Relaxed structures from a DFT study of these cases:
- N on Si's site with added H near the interface of pseudomorphic Si0.75Ge0.25 on Si(001)
- N on Si's site near the interface of pseudomorphic Si0.75Ge0.25 on Si(001)

They can include metastable forms and reference structures, such as a clean host or a free molecule. Learned potentials proposed many of the starting structures, and made any amorphous part.

A periodic cell (Ge30HNSi209, charge +2), relaxed in r2SCAN:
241
Lattice="12.174 0 0 0 12.174 0 0 0 32.9198" pbc="T T T"
Si 7.91 0.63 0.676
Si 11.556 1.881 0.691
Si 3.033 3.062 0.711
Si 6.675 4.311 0.683
Ge 10.328 5.502 0.701
Si 1.823 6.709 0.707
Si 5.468 7.949 0.7
Ge 9.114 9.157 0.708
Ge 0.625 10.333 0.69
Si 4.269 11.589 0.711
Ge 0.005 0.051 2.084
Si 3.654 1.241 2.077
Ge 7.301 2.469 2.078
Si 10.956 3.662 2.099
Si 2.399 4.877 2.063
Si 6.1 6.132 2.052
Si 9.743 7.332 2.115
Si 1.225 8.504 2.106
Si 4.854 9.761 2.083
Si 8.468 11.006 2.077
Ge 4.249 5.515 3.437
Si 7.91 6.727 3.436
Si 1.861 0.627 3.463
Si 5.467 1.817 3.459
Si 9.158 3.046 3.473
Si 0.597 4.294 3.457
Si 11.578 7.91 3.472
Si 3.04 9.153 3.462
Si 6.671 10.373 3.454
Ge 10.304 11.584 3.491
Si 6.084 0.02 4.837
Si 3.608 7.337 4.84
Si 7.293 8.537 4.789
Si 10.968 9.726 4.826
Si 2.461 10.99 4.822
Si 9.715 1.26 4.891
Ge 1.203 2.453 4.865
Ge 4.864 3.645 4.877
Ge 8.527 4.895 4.853
Si 0 6.096 4.858
Si 7.887 0.648 6.222
Si 1.825 6.692 6.226
Ge 5.482 7.893 6.202
Ge 9.136 9.089 6.202
Ge 0.619 10.375 6.22
Si 4.261 11.624 6.198
Si 11.535 1.833 6.267
Si 3.029 3.058 6.281
Si 6.708 4.262 6.263
Si 10.382 5.472 6.251
Si 12.171 0.034 7.641
Si 3.655 1.233 7.619
Si 7.301 2.448 7.623
Si 10.957 3.658 7.641
Si 2.426 4.886 7.627
Si 6.078 6.064 7.628
Si 9.719 7.258 7.621
Si 1.206 8.508 7.585
Ge 4.877 9.793 7.599
Ge 8.535 10.984 7.615
Si 1.837 0.627 8.988
Si 5.478 1.853 8.981
Si 9.129 3.03 8.998
Si 0.617 4.263 9.005
Si 4.265 5.443 8.991
Si 7.908 6.648 8.979
Ge 11.559 7.912 9.004
Ge 3.011 9.141 9.003
Si 6.712 10.35 9.001
Si 10.379 11.573 9.023
Ge 6.115 0.025 10.378
Si 9.732 1.211 10.372
Si 1.257 2.448 10.363
Si 4.868 3.644 10.389
Si 8.486 4.843 10.362
Si 0.025 6.074 10.392
Ge 3.658 7.267 10.414
Ge 7.311 8.503 10.385
Si 10.951 9.759 10.413
Si 2.378 10.985 10.378
Ge 11.598 1.785 11.745
Ge 10.325 5.496 11.742
Si 7.955 0.614 11.788
Si 3.052 3.04 11.767
Si 6.693 4.245 11.761
Si 1.814 6.66 11.799
Si 5.501 7.859 11.803
Si 9.142 9.148 11.783
Si 0.612 10.329 11.77
Ge 4.229 11.565 11.765
Si 7.325 2.439 13.134
Si 9.697 7.326 13.149
Si 1.241 8.514 13.132
Si 3.62 1.226 13.16
Ge 10.962 3.645 13.18
Si 2.449 4.85 13.16
Si 6.094 6.048 13.173
Ge 4.881 9.703 13.191
Si 8.529 10.96 13.162
Si 0.012 12.124 13.165
Si 1.836 0.548 14.52
Ge 5.494 1.799 14.54
Si 9.107 3.045 14.54
Si 0.652 4.234 14.532
Si 4.266 5.447 14.543
Si 7.91 6.685 14.538
Ge 11.559 7.924 14.513
Si 10.364 11.53 14.521
Si 3.027 9.085 14.558
Si 6.737 10.338 14.56
Ge 9.724 1.194 15.918
Ge 1.231 2.39 15.926
Si 4.872 3.644 15.94
Si 8.524 4.866 15.906
Ge 0.019 6.054 15.936
Si 3.662 7.274 15.915
Si 7.317 8.509 15.92
Si 10.951 9.749 15.932
Si 2.437 10.922 15.912
Si 6.101 12.127 15.95
Si 7.914 0.554 17.335
Si 11.569 1.782 17.321
Si 3.077 2.993 17.318
Si 6.717 4.234 17.271
Si 10.332 5.442 17.302
Si 1.868 6.674 17.309
Si 5.487 7.894 17.275
Si 9.142 9.107 17.291
Si 0.616 10.325 17.283
Si 4.259 11.526 17.285
Si 6.115 6.065 18.626
Si 3.648 1.154 18.692
Si 7.308 2.413 18.651
Si 10.941 3.615 18.651
Si 2.45 4.834 18.651
Si 9.748 7.288 18.658
Si 1.229 8.505 18.654
Si 4.869 9.715 18.656
Si 8.557 10.908 18.701
Si 0.005 12.13 18.676
Si 5.491 1.793 20.013
Si 9.132 3.011 20.025
Si 0.62 4.193 19.982
Si 4.301 5.42 19.974
Si 7.92 6.678 20.013
Si 11.585 7.884 20.019
Si 3.048 9.098 20.026
Si 6.7 10.318 20.017
Si 1.813 0.518 20.071
Si 10.405 11.504 20.084
Si 12.172 6.026 21.329
Si 3.688 7.251 21.325
Si 9.742 1.185 21.387
Si 1.219 2.393 21.376
Si 4.887 3.626 21.37
Si 8.531 4.857 21.377
Si 7.293 8.501 21.38
Si 6.096 12.151 21.373
Si 11.021 9.662 21.482
Si 2.413 10.854 21.483
Si 1.907 6.456 22.55
Si 7.908 0.598 22.741
Si 11.566 1.81 22.735
Si 3.064 2.989 22.71
Si 6.707 4.256 22.733
Si 10.37 5.472 22.728
Si 5.463 7.892 22.731
Si 9.113 9.126 22.739
Si 4.268 11.552 22.731
Si 0.633 10.248 22.993
H 1.351 8.099 23.783
Si 12.141 0.01 24.149
Si 3.647 1.195 24.099
Si 7.303 2.434 24.094
Si 10.968 3.651 24.096
Si 2.472 4.82 24.07
Si 6.134 6.099 24.09
Si 9.862 7.355 24.074
Si 4.736 9.699 24.075
Si 8.464 10.942 24.104
N 1.079 8.924 24.393
Si 9.128 3.068 25.45
Si 0.624 4.303 25.434
Si 4.277 5.503 25.429
Si 7.991 6.737 25.439
Si 11.734 8.129 25.387
Si 2.774 9.199 25.385
Si 6.599 10.332 25.446
Si 1.802 0.667 25.472
Si 5.469 1.841 25.451
Si 10.283 11.605 25.476
Si 0.057 6.2 26.728
Si 3.55 7.35 26.72
Si 6.063 0.012 26.807
Si 9.714 1.263 26.832
Si 1.207 2.496 26.826
Si 4.865 3.681 26.804
Si 8.528 4.902 26.8
Si 7.292 8.538 26.792
Si 10.952 9.811 26.825
Si 2.38 11.016 26.827
Si 10.374 5.557 28.104
Si 5.418 7.95 28.093
Si 7.887 0.634 28.172
Si 11.557 1.871 28.177
Si 3.046 3.078 28.174
Si 6.692 4.293 28.158
Si 1.824 6.725 28.178
Si 9.114 9.154 28.158
Si 0.586 10.405 28.207
Si 4.242 11.584 28.167
Si 3.639 1.246 29.53
Si 7.284 2.467 29.526
Si 10.961 3.724 29.503
Si 2.431 4.899 29.533
Si 6.038 6.126 29.486
Si 9.727 7.334 29.511
Si 1.21 8.559 29.532
Si 4.858 9.753 29.507
Si 8.517 10.988 29.524
Si 12.162 0.058 29.554
Si 7.877 6.73 30.848
Si 1.824 0.645 30.905
Si 5.465 1.855 30.897
Si 9.124 3.09 30.863
Si 0.608 4.298 30.89
Si 4.251 5.51 30.895
Si 11.552 7.939 30.876
Si 3.048 9.152 30.888
Si 6.684 10.369 30.872
Si 10.336 11.608 30.893
Si 6.08 0.022 32.247
Si 9.733 1.267 32.247
Si 8.474 4.904 32.216
Si 0.008 6.129 32.244
Si 7.269 8.541 32.23
Si 10.945 9.767 32.222
Si 2.468 10.989 32.242
Si 1.21 2.473 32.258
Si 4.848 3.682 32.26
Si 3.642 7.331 32.264

A periodic cell (Ge30HNSi209, charge +2), relaxed in r2SCAN:
241
Lattice="12.174 0 0 0 12.174 0 0 0 32.9198" pbc="T T T"
Si 7.91 0.601 0.676
Si 11.555 1.85 0.689
Si 3.03 3.029 0.707
Si 6.669 4.276 0.677
Ge 10.326 5.475 0.705
Si 1.819 6.681 0.709
Si 5.463 7.921 0.702
Ge 9.112 9.131 0.71
Ge 0.621 10.306 0.693
Si 4.27 11.558 0.706
Si 6.098 6.1 2.048
Ge 0.007 0.024 2.088
Si 3.658 1.21 2.074
Ge 7.304 2.441 2.077
Si 10.958 3.632 2.098
Si 2.401 4.847 2.061
Si 9.742 7.306 2.117
Si 1.225 8.477 2.109
Si 4.854 9.735 2.085
Si 8.469 10.98 2.08
Ge 4.244 5.494 3.437
Si 7.903 6.704 3.434
Si 1.861 0.608 3.464
Si 5.465 1.796 3.458
Si 9.156 3.027 3.474
Si 0.595 4.273 3.456
Si 11.574 7.892 3.475
Si 3.036 9.134 3.465
Si 6.668 10.353 3.457
Ge 10.301 11.565 3.495
Si 6.085 0.002 4.839
Si 3.61 7.317 4.841
Si 7.292 8.515 4.788
Si 10.969 9.708 4.829
Si 2.463 10.972 4.825
Si 9.717 1.242 4.892
Ge 1.207 2.433 4.865
Ge 4.867 3.625 4.875
Ge 8.529 4.876 4.853
Si 0.001 6.075 4.856
Si 7.885 0.639 6.224
Si 1.82 6.682 6.225
Ge 5.478 7.885 6.205
Ge 9.131 9.079 6.203
Ge 0.616 10.366 6.223
Si 4.258 11.614 6.202
Si 11.533 1.824 6.269
Si 3.027 3.049 6.282
Si 6.705 4.252 6.263
Si 10.379 5.464 6.252
Si 12.172 0.027 7.643
Si 3.654 1.226 7.621
Si 7.303 2.439 7.622
Si 10.958 3.65 7.639
Si 2.429 4.877 7.624
Si 6.081 6.054 7.626
Si 9.722 7.249 7.62
Si 1.208 8.499 7.585
Ge 4.881 9.785 7.601
Ge 8.537 10.975 7.615
Si 1.832 0.63 8.993
Si 5.476 1.855 8.982
Si 9.126 3.031 8.998
Si 0.615 4.265 9.003
Si 4.262 5.446 8.99
Si 7.905 6.651 8.978
Ge 11.555 7.915 9.004
Ge 3.006 9.145 9.002
Si 6.709 10.355 9.004
Si 10.374 11.575 9.024
Ge 6.119 0.029 10.379
Si 9.732 1.214 10.371
Si 1.254 2.454 10.366
Si 4.868 3.647 10.385
Si 8.488 4.845 10.358
Si 0.029 6.076 10.385
Ge 3.661 7.27 10.409
Ge 7.317 8.506 10.381
Si 10.955 9.763 10.412
Si 2.38 10.988 10.377
Ge 10.324 5.508 11.736
Si 7.952 0.631 11.791
Ge 11.588 1.802 11.751
Si 3.049 3.054 11.765
Si 6.689 4.259 11.758
Si 1.812 6.673 11.794
Si 5.5 7.874 11.797
Si 9.141 9.164 11.783
Si 0.609 10.346 11.772
Ge 4.224 11.582 11.766
Si 7.326 2.458 13.134
Si 9.704 7.337 13.139
Si 1.244 8.527 13.124
Si 3.621 1.242 13.158
Ge 10.953 3.663 13.186
Si 2.448 4.863 13.154
Si 6.097 6.064 13.164
Ge 4.886 9.716 13.183
Si 8.537 10.978 13.16
Si 0.014 12.141 13.167
Si 1.832 0.581 14.523
Ge 5.489 1.832 14.539
Si 0.647 4.259 14.529
Si 4.263 5.475 14.533
Si 7.915 6.702 14.527
Ge 11.559 7.949 14.508
Si 3.026 9.106 14.55
Si 10.361 11.569 14.528
Si 9.088 3.082 14.554
Si 6.738 10.36 14.553
Ge 9.729 1.236 15.929
Ge 1.231 2.421 15.931
Si 4.875 3.681 15.934
Si 8.503 4.898 15.928
Ge 0.017 6.077 15.929
Si 3.659 7.295 15.908
Si 7.331 8.525 15.899
Si 10.952 9.775 15.921
Si 2.442 10.945 15.897
Si 6.114 12.154 15.935
Si 5.502 7.906 17.248
Si 7.909 0.59 17.335
Si 11.564 1.852 17.342
Si 3.072 3.063 17.313
Si 6.683 4.287 17.307
Si 10.329 5.469 17.3
Si 1.861 6.702 17.309
Si 9.143 9.132 17.282
Si 0.616 10.363 17.268
Si 4.265 11.56 17.261
Si 3.69 1.214 18.643
Si 9.734 7.305 18.644
Si 1.216 8.538 18.638
Si 4.922 9.74 18.598
Si 7.309 2.448 18.652
Si 10.961 3.686 18.701
Si 2.439 4.88 18.682
Si 6.058 6.114 18.68
Si 8.566 10.933 18.688
Si 12.172 12.166 18.653
Si 3.095 9.108 19.942
Si 1.806 0.669 19.987
Si 5.487 1.854 20.02
Si 9.133 3.038 20.026
Si 7.91 6.696 20.012
Si 11.57 7.893 20.004
Si 6.712 10.348 20.01
Si 0.627 4.306 20.07
Si 4.214 5.521 20.073
Si 10.407 11.54 20.078
Si 2.737 11.055 21.165
Si 6.14 0.027 21.355
Si 9.752 1.205 21.384
Si 1.222 2.457 21.399
Si 4.867 3.681 21.386
Si 8.514 4.865 21.373
Si 7.287 8.515 21.366
Si 10.968 9.646 21.442
Si 0.002 6.149 21.453
Si 3.586 7.378 21.464
H 1.737 10.301 22.282
Si 7.935 0.606 22.747
Si 11.592 1.744 22.732
Si 3.026 3.13 22.736
Si 6.698 4.268 22.742
Si 10.346 5.434 22.735
Si 5.473 7.925 22.738
Si 9.095 9.096 22.748
Si 4.33 11.639 22.75
Si 1.721 6.933 22.926
Si 0.455 9.956 23.147
Si 3.62 1.279 24.098
Si 7.3 2.433 24.095
Si 10.975 3.596 24.098
Si 2.412 4.973 24.129
Si 6.116 6.105 24.096
Si 9.818 7.294 24.08
N 1.145 8.489 24.149
Si 4.742 9.72 24.063
Si 8.464 10.925 24.099
Si 12.163 12.081 24.167
Si 11.761 7.95 25.325
Si 2.778 9.05 25.293
Si 1.817 0.606 25.466
Si 5.468 1.828 25.452
Si 9.128 3.033 25.452
Si 0.612 4.247 25.457
Si 4.284 5.482 25.456
Si 7.962 6.706 25.459
Si 6.603 10.325 25.453
Si 10.284 11.549 25.483
Si 3.573 7.309 26.741
Si 9.715 1.219 26.83
Si 1.21 2.431 26.825
Si 4.864 3.648 26.814
Si 8.521 4.863 26.807
Si 0.038 6.107 26.77
Si 7.287 8.517 26.796
Si 11.002 9.716 26.761
Si 2.368 10.901 26.756
Si 6.057 12.165 26.806
Si 10.348 5.509 28.133
Si 5.429 7.928 28.115
Si 9.142 9.105 28.128
Si 4.227 11.513 28.129
Si 7.886 0.599 28.171
Si 11.553 1.828 28.177
Si 3.041 3.034 28.173
Si 6.688 4.256 28.167
Si 1.823 6.686 28.18
Si 0.589 10.349 28.181
Si 12.165 0.005 29.537
Si 3.628 1.184 29.505
Si 7.285 2.428 29.529
Si 10.958 3.675 29.513
Si 2.43 4.858 29.535
Si 6.04 6.091 29.493
Si 9.723 7.301 29.518
Si 1.21 8.519 29.531
Si 4.858 9.724 29.515
Si 8.534 10.944 29.503
Si 1.819 0.602 30.895
Si 5.456 1.803 30.88
Si 9.119 3.05 30.871
Si 0.605 4.263 30.892
Si 4.247 5.474 30.895
Si 7.874 6.701 30.857
Si 11.551 7.907 30.878
Si 3.044 9.118 30.89
Si 6.696 10.334 30.864
Si 10.34 11.569 30.885
Si 9.737 1.226 32.246
Si 4.844 3.636 32.249
Si 8.476 4.87 32.219
Si 0.007 6.096 32.246
Si 7.267 8.511 32.234
Si 10.945 9.734 32.223
Si 2.466 10.954 32.241
Si 6.088 12.158 32.241
Si 1.211 2.433 32.252
Si 3.641 7.296 32.266

A periodic cell (Ge30HNSi209, charge +2), relaxed in r2SCAN:
241
Lattice="12.174 0 0 0 12.174 0 0 0 32.9198" pbc="T T T"
Si 7.91 0.604 0.675
Si 11.556 1.85 0.689
Si 3.032 3.031 0.705
Si 6.669 4.277 0.673
Ge 10.325 5.478 0.704
Si 1.821 6.682 0.71
Si 5.464 7.923 0.701
Ge 9.112 9.133 0.71
Ge 0.623 10.309 0.694
Si 4.271 11.56 0.705
Si 6.098 6.101 2.046
Ge 0.007 0.026 2.09
Si 3.659 1.212 2.073
Ge 7.304 2.443 2.077
Si 10.959 3.634 2.097
Si 2.403 4.848 2.061
Si 9.742 7.309 2.117
Si 1.226 8.479 2.109
Si 4.854 9.736 2.084
Si 8.469 10.982 2.08
Ge 4.245 5.496 3.438
Si 7.903 6.705 3.433
Si 1.862 0.61 3.465
Si 5.465 1.798 3.459
Si 9.157 3.029 3.474
Si 0.595 4.275 3.456
Si 11.574 7.894 3.475
Si 3.037 9.136 3.466
Si 6.668 10.355 3.458
Ge 10.301 11.566 3.496
Si 6.086 0.003 4.839
Si 3.611 7.319 4.842
Si 7.292 8.515 4.788
Si 10.969 9.709 4.831
Si 2.463 10.974 4.826
Si 9.717 1.243 4.893
Ge 1.207 2.435 4.866
Ge 4.867 3.626 4.877
Ge 8.529 4.877 4.853
Si 0.001 6.077 4.856
Si 7.885 0.64 6.225
Si 1.82 6.683 6.226
Ge 5.478 7.886 6.207
Ge 9.131 9.079 6.204
Ge 0.617 10.367 6.225
Si 4.259 11.615 6.204
Si 11.533 1.825 6.27
Si 3.027 3.05 6.283
Si 6.705 4.253 6.264
Si 10.379 5.465 6.253
Si 12.172 0.028 7.645
Si 3.655 1.226 7.622
Si 7.303 2.44 7.624
Si 10.958 3.651 7.641
Si 2.429 4.879 7.626
Si 6.081 6.055 7.628
Si 9.722 7.25 7.622
Si 1.209 8.499 7.587
Ge 4.882 9.786 7.603
Ge 8.536 10.975 7.618
Si 1.832 0.631 8.994
Si 5.476 1.855 8.985
Si 9.126 3.032 9.001
Si 0.614 4.267 9.005
Si 4.263 5.446 8.992
Si 7.905 6.651 8.982
Ge 11.555 7.917 9.007
Ge 3.006 9.145 9.004
Si 6.709 10.355 9.007
Si 10.374 11.576 9.027
Ge 6.119 0.028 10.383
Si 9.732 1.214 10.375
Si 1.254 2.455 10.367
Si 4.87 3.646 10.388
Si 8.488 4.845 10.362
Si 0.028 6.077 10.389
Ge 3.662 7.27 10.412
Ge 7.316 8.505 10.387
Si 10.954 9.764 10.415
Si 2.381 10.988 10.379
Ge 10.323 5.51 11.741
Si 7.951 0.63 11.796
Ge 11.589 1.802 11.753
Si 3.05 3.053 11.767
Si 6.69 4.257 11.762
Si 1.812 6.674 11.796
Si 5.499 7.872 11.803
Si 9.14 9.166 11.787
Si 0.61 10.347 11.774
Ge 4.224 11.581 11.769
Si 7.326 2.455 13.14
Si 9.701 7.339 13.146
Si 1.244 8.527 13.127
Si 3.62 1.241 13.161
Ge 10.955 3.663 13.188
Si 2.451 4.863 13.155
Si 6.095 6.059 13.171
Ge 4.885 9.715 13.188
Si 8.536 10.978 13.167
Si 0.016 12.142 13.169
Si 1.833 0.579 14.529
Ge 5.486 1.829 14.544
Si 0.651 4.257 14.529
Si 4.262 5.468 14.542
Si 7.909 6.706 14.534
Ge 11.56 7.95 14.511
Si 10.364 11.569 14.531
Si 9.092 3.079 14.556
Si 3.025 9.107 14.555
Si 6.734 10.361 14.559
Ge 9.739 1.236 15.934
Ge 1.236 2.421 15.935
Si 4.866 3.67 15.948
Si 8.505 4.899 15.925
Ge 0.026 6.076 15.927
Si 3.66 7.294 15.911
Si 7.319 8.526 15.911
Si 10.957 9.777 15.926
Si 2.44 10.944 15.906
Si 6.104 12.152 15.942
Si 7.908 0.594 17.326
Si 3.068 3.04 17.339
Si 6.682 4.291 17.301
Si 10.338 5.465 17.291
Si 1.866 6.702 17.311
Si 5.485 7.92 17.268
Si 9.142 9.134 17.277
Si 0.617 10.361 17.282
Si 4.259 11.56 17.277
Si 11.577 1.847 17.351
Si 7.311 2.453 18.64
Si 9.751 7.304 18.629
Si 1.228 8.532 18.648
Si 4.88 9.742 18.634
Si 3.653 1.183 18.685
Si 10.968 3.687 18.698
Si 2.444 4.88 18.683
Si 6.057 6.116 18.677
Si 8.561 10.939 18.676
Si 0.015 12.167 18.674
Si 5.485 1.859 19.998
Si 9.134 3.037 20.016
Si 7.93 6.686 19.983
Si 11.573 7.905 19.998
Si 3.056 9.145 20.003
Si 6.705 10.353 19.993
Si 1.815 0.573 20.073
Si 0.636 4.301 20.068
Si 4.223 5.516 20.078
Si 10.4 11.539 20.062
Si 6.126 0.034 21.329
Si 7.346 8.522 21.321
Si 9.752 1.206 21.372
Si 1.22 2.436 21.385
Si 4.869 3.673 21.384
Si 8.523 4.866 21.362
Si 0.012 6.157 21.442
Si 11.018 9.677 21.434
Si 3.59 7.382 21.454
Si 2.428 10.878 21.454
Si 7.923 0.614 22.728
Si 11.587 1.763 22.726
Si 3.022 3.117 22.726
Si 6.704 4.268 22.731
Si 10.354 5.441 22.723
Si 5.536 7.888 22.674
Si 9.139 9.114 22.722
Si 4.273 11.67 22.674
Si 1.733 6.93 22.922
Si 0.673 10.109 22.921
Si 5.141 9.857 23.853
Si 3.638 1.278 24.099
Si 7.311 2.439 24.087
Si 10.976 3.609 24.09
Si 2.409 4.963 24.113
Si 6.132 6.103 24.096
Si 9.812 7.301 24.056
N 1.141 8.497 24.139
Si 8.53 10.951 24.07
Si 0.012 12.082 24.108
H 3.652 9.342 24.403
Si 11.742 7.968 25.288
Si 1.807 0.624 25.436
Si 5.48 1.84 25.443
Si 9.136 3.039 25.447
Si 4.281 5.475 25.434
Si 2.488 8.949 25.406
Si 0.613 4.253 25.452
Si 7.977 6.705 25.451
Si 6.724 10.361 25.492
Si 10.335 11.569 25.461
Si 0.033 6.123 26.748
Si 11.001 9.722 26.746
Si 6.066 0.015 26.808
Si 9.727 1.221 26.817
Si 1.211 2.435 26.818
Si 4.87 3.654 26.809
Si 8.526 4.864 26.804
Si 3.562 7.274 26.751
Si 7.307 8.502 26.802
Si 2.338 10.931 26.752
Si 10.354 5.515 28.126
Si 5.426 7.939 28.106
Si 9.153 9.108 28.132
Si 4.229 11.505 28.114
Si 7.899 0.608 28.17
Si 11.556 1.833 28.173
Si 3.043 3.037 28.164
Si 6.691 4.263 28.163
Si 1.804 6.675 28.187
Si 0.574 10.351 28.187
Si 12.161 0.013 29.54
Si 3.629 1.183 29.492
Si 7.29 2.435 29.527
Si 10.961 3.68 29.509
Si 2.429 4.851 29.538
Si 6.039 6.097 29.485
Si 9.73 7.302 29.518
Si 1.211 8.52 29.53
Si 4.857 9.727 29.513
Si 8.537 10.948 29.501
Si 1.822 0.603 30.89
Si 5.458 1.803 30.872
Si 9.122 3.057 30.87
Si 0.603 4.262 30.894
Si 4.248 5.477 30.892
Si 7.874 6.707 30.851
Si 11.553 7.908 30.881
Si 3.044 9.119 30.889
Si 6.697 10.338 30.86
Si 10.339 11.572 30.887
Si 9.737 1.231 32.246
Si 4.845 3.637 32.243
Si 8.475 4.875 32.216
Si 0.009 6.096 32.247
Si 7.268 8.514 32.231
Si 10.946 9.737 32.224
Si 2.467 10.956 32.24
Si 6.088 12.161 32.238
Si 1.213 2.433 32.252
Si 3.641 7.298 32.265
